Computed values

Calculations on MgSSeZn (P-4m2) (biaxially strained by +3% in the (001) plane) with r²SCAN0 yield a computed minimum vertical band gap of 4.050 eV.